First-principles data

[r²SCAN on HSE06 geometries] h-BN (P6_3/mmc), C–C complex (C_{N}–C_{B}), at the measured lattice, charge -1, spin 1/2, about C2v symmetry, nucleus: B with 3 N at 1.44 to 1.46 Å, 2.49 Å from the atom with the most spin, mean of 2 alike: ¹¹B quadrupolar coupling constant C_Q = 3.40 MHz, spin density integrated over the atom's Voronoi cell = 0.034 electrons